Computed values

r2SCAN run on Al2HfTi2, (100) slab, film thickness ~7 Å, plane indexed on the ordered lattice, In replacing the outermost Al atoms finished: density of states within about 0.2 eV of the Fermi level = 0.988 states/eV per atom